With r²SCAN, we obtain for a $\mathrm{Mg_{i}}$ center in 4H-SiC (4H host, defect charge +2) a minimum principal value of the onsite force-constant tensor Φ$_{ii}$ of the magnesium atom of 17.6 eV/Å², an on-site IFC of Mg (intermediate axis) of 25.8 eV/Å² and an on-site spring constant k$_{max}$ of magnesium in the direction of greatest stiffness of 25.8 eV/Å².
Calculations on MgO (Fm-3m) with HSE yield an isotropic on-site force constant of Mg of 12.3 eV/Å².
With r²SCAN, we obtain for Mg on Be's site in wurtzite BeO (P63mc) (charge -2) a minimum principal value of the onsite force-constant tensor Φ$_{ii}$ of the magnesium atom of 17.2 eV/Å², an on-site IFC of Mg (intermediate axis) of 19.3 eV/Å² and an on-site spring constant k$_{max}$ of magnesium in the direction of greatest stiffness of 26.7 eV/Å².
Calculations on a $\mathrm{Mg_{Ga}}$ center in hexagonal GaN (net charge -1 e) with r²SCAN yield a minimum principal value of the onsite force-constant tensor Φ$_{ii}$ of the magnesium atom of 13.0 eV/Å², an on-site IFC of Mg (intermediate axis) of 14.4 eV/Å² and an on-site spring constant k$_{max}$ of magnesium in the direction of greatest stiffness of 14.4 eV/Å².
Calculations on a $\mathrm{Mg_{Ga}}$ center in zinc indium gallium oxide ZnInGaO$_4$ (R3m) (ordered structure, -1 charge state) with r²SCAN yield a minimum principal value of the onsite force-constant tensor Φ$_{ii}$ of the magnesium atom of 11.7 eV/Å², an on-site IFC of Mg (intermediate axis) of 13.9 eV/Å² and an on-site spring constant k$_{max}$ of magnesium in the direction of greatest stiffness of 13.9 eV/Å².
With r²SCAN, we obtain for a $\mathrm{Mg_{Si}}$ center in diamond cubic Si (Fd-3m) (net charge -2 e) an isotropic on-site force constant of Mg of 8.6 eV/Å².
With HSE, we obtain for a $\mathrm{Mg_{Ga}}$ center in zinc-blende GaP (net charge -1 e) an isotropic on-site force constant of Mg of 8.4 eV/Å².
With HSE, we obtain for Mg on Ga's site in zinc-blende GaSb (F-43m) (charge -1) an isotropic on-site force constant of Mg of 6.4 eV/Å².